First-principles data

Ti (P63/mmc), Ar migration by the interstitial mechanism / r2SCAN+rVV10 on rescaled r2SCAN geometries (remark: not checked against measurements) / migration barrier for diffusion within the (001) plane (without zero-point energy): 0.96 eV / migration barrier for diffusion within the (001) plane (with zero-point energy from r2SCAN): 0.94 eV
gallium(III) nitride, (Ge_Ga–Vac_Ga) defect complex, total magnetic moment 1 μB for q = -1 and 0 μB for q = -2 / HISS (remark: such values missed their lab check) / relaxation energy (charge -1, from the geometry of charge -2): 0.71 eV / Huang Rhys factor (charge -1, from the geometry of charge -2): 15 / effective phonon energy (charge -1, along the -1/-2 configuration coordinate): 41 meV / relaxation energy (charge -2, from the geometry of charge -1): 0.75 eV / Huang Rhys factor (charge -2, from the geometry of charge -1): 15 / effective phonon energy (charge -2, along the -1/-2 configuration coordinate): 44 meV